## gaseous Mo(C4H6), name: (butadiene)molybdenum
ωB97M-V//ωB97X-D3(BJ) results
remark: a ground state's spin is unsure
spin multiplicity of the lowest electronic state: 3

## gaseous ZrCl2(NH2)⁻, anion of: amidodichlorozirconium
ωB97M-V//ωB97X-D3(BJ) results
spin multiplicity of the lowest electronic state: 1

## gaseous MoO2(NMe2)⁺, cation of: (dimethylamido)dioxomolybdenum
ωB97M-V//ωB97X-D3(BJ) results
spin multiplicity of the lowest electronic state: 1

## gaseous ReBr5, name: rhenium pentabromide
ωB97M-V//ωB97X-D3(BJ) results
spin multiplicity of the lowest electronic state: 3